harmonic transition-state theory on optB88-vdW//rev-vdW-DF2 predicts that the reaction Ir(MeCp)(cod)* → Ir(MeCp)* + cod* on Ir(211) precovered with 7.7 O per nm² (1.82 nm² cell, cod: 1,5-cyclooctadiene) (remark: the same calculation in rev-vdW-DF2 missed its lab check on clean surfaces' barriers; DFT didn't follow the whole path; may be too fast, as any rise to the separated fragments isn't counted) has a common logarithm of the reaction probability per surface collision from the gas phase at 300 °C, layer blocking not included of 0.0.
harmonic transition-state theory on rev-vdW-DF2 predicts that the reaction Ru(cymene)(chd)* → Ru(cyclo[C(CH(CH3)2)CHCHC(CH2)CHCH])(chd)* + H* on Ru(0001) precovered with 5.0 O per nm² (1.59 nm² cell, chd: 1,3-cyclohexadiene, cymene: p-cymene) (remark: this method missed its lab check on clean surfaces' barriers; any barrier to entering the layer is left out; may be too fast, as any rise to the separated fragments isn't counted) has a common logarithm of the reaction probability per surface collision from the gas phase at 300 °C, layer blocking not included of 0.0.
harmonic transition-state theory on RPBE//rev-vdW-DF2 gives the loss of one H atom from adsorbed (CH3)2NNH2 to the Rh(111) surface, leaving CH3N(CH2)NH2* and H*, at a fluorine precoverage of 9.9 atoms per nm² (A = 1.01 nm²) (remark: any barrier to entering the layer is left out; may be too fast, as any rise to the separated fragments isn't counted) a common logarithm of the reaction probability per surface collision from the gas phase at 300 °C, layer blocking not included of 0.0.
harmonic transition-state theory on RPBE//rev-vdW-DF2 predicts that the reaction TiCpCl3* → Ti(cyclo[CCHCHCHCH])Cl3* + H* on Si-terminated C54-TiSi2(111) precovered with 5.1 I per nm² (A = 1.36 nm²) (remark: the barrier may be too high, as the path starts above the reactants' lowest state; the surface itself rearranges; the layer rearranges into a higher form than its reference, and a lower one may exist; may be too fast, as any rise to the separated fragments isn't counted) has a common logarithm of the reaction probability per surface collision from the gas phase at 300 °C, layer blocking not included of -31.9.
harmonic transition-state theory on optB88-vdW//rev-vdW-DF2 gives (CH3)3CNH2* → CH3C(CH2)(CH3)NH2* + H* on Mo(110) precovered with 1.8 CH2CHCHCH2/nm² (A = 1.12 nm²) (remark: the same calculation in rev-vdW-DF2 missed its lab check on clean surfaces' barriers; the layer has a lower arrangement that the search missed; any barrier to entering the layer is left out; may be too fast, as any rise to the separated fragments isn't counted) a common logarithm of the reaction probability per surface collision from the gas phase at 300 °C, layer blocking not included of -0.1.
harmonic transition-state theory on optB88-vdW//rev-vdW-DF2 gives the reaction SiH3Cl* → SiH2Cl* + H* on Si-terminated TaSi2(10-12) precovered with 7.9 CH3O per nm² (1.53 nm² cell) (remark: the same calculation in rev-vdW-DF2 missed its lab check on clean surfaces' barriers; the layer has a lower arrangement that the search missed; the saddle has no imaginary mode on a rigid slab; the surface itself rearranges; the search may have missed a lower arrangement of the layer; may include a further rebuilding of the surface; any barrier to entering the layer is left out; the saddle is mainly another motion than the bond's breaking) a common logarithm of the reaction probability per surface collision from the gas phase at 300 °C, layer blocking not included of -4.1.
harmonic transition-state theory on r2SCAN+rVV10//rev-vdW-DF2 predicts that the reaction Ni(acac)2* → Ni(CH3C(O)CHC(CH2)O)(acac)* + H* on Ni/Si-terminated NiSi(111) precovered with 2.6 N(CH3)2 per nm² (1.54 nm² cell, acac: acetylacetonate) (remark: the same calculation in rev-vdW-DF2 missed its lab check on clean surfaces' barriers; a lower path, on which other bonds change too, may exist; only an estimate, as no saddle converged; may be too fast, as any rise to the separated fragments isn't counted) has a common logarithm of the reaction probability per surface collision from the gas phase at 300 °C, layer blocking not included of -6.3.
harmonic transition-state theory on r2SCAN+rVV10//rev-vdW-DF2 gives the reaction SiH2Cl2* → SiH2Cl* + Cl* on Si-terminated NbSi2(10-12) precovered with 16.3 F per nm² (1.53 nm² cell) (remark: the same calculation in rev-vdW-DF2 missed its lab check on clean surfaces' barriers; the layer has a lower arrangement that the search missed; the barrier may be far too high, as the path may not begin at the reactant's lowest pose; the surface itself rearranges; counts from the reactant's rearranged layer; the top may be too high, as its layer is in a higher form than the reactant's; may include a further rebuilding of the surface) a common logarithm of the reaction probability per surface collision from the gas phase at 300 °C, layer blocking not included of -53.0.